Calculated properties

[r²SCAN] TaCoAl in Cmmm, at 4.5 GPa: mean atomic volume = 13.7 Å^3/atom
[AM05] W2Si in Ibam: formation enthalpy = -0.22 eV atom⁻¹
[MACE-MPA-0 (machine-learned potential)] CaCoNiAs2 in I-4m2: mean atomic volume = 16.6 Å^3/atom
[GGA-PBE] HoB2 in P6/mmm, +1% biaxial strain in the (0001) plane: average v_F = 2.675 10⁵ m/s, highest spin moment of any atom = 3.783 μB, E(ε) − E(0) = 2.655 meV/atom, mean in-plane normal stress in the tension-positive convention = 3.568 GPa